## Sr₂MgGa (space group P4/mmm)
DFT (r2SCAN) results
L* (CIELAB colour): 83
colour parameter a*: -2
yellowness (b*): 2
CIE 1976 a,b chroma: 3

## Sc4Pd2ZnGa (space group R-3m)
DFT (r2SCAN) results
L* (CIELAB colour): 65
colour parameter a*: 4
yellowness (b*): 0.00
CIE 1976 a,b chroma: 4